compound; case; theory; remark; isotropic ⁹¹Zr HFCC [MHz]
monoclinic ZrO2; Cl_O-Y_Zr associate, charge -1, spin 1/2, on the O site with 3 Zr at a mean 2.09 Å, about C1 symmetry, nucleus: Zr with 7 O at 2.06 to 2.29 Å, 5.56 Å from the atom with the most spin; HSE; "hardly checked against measurements for such a metal; much of the isotropic part may be the PAW potential's error; the isotropic part is numerically unsure by about 3 MHz; the orbital term is left out, and may be large; the isotropic part lacks core polarization"; -5.55